According to r²SCAN, AsGa₂P (#156) has a hole mass (harmonic mean over directions) of 0.187 m_e.
At the TPSS level, HfO₆Pb₂Ti (#123) (remark: doubtful) shows a hole mass (harmonic mean over directions) of 0.452 m_e.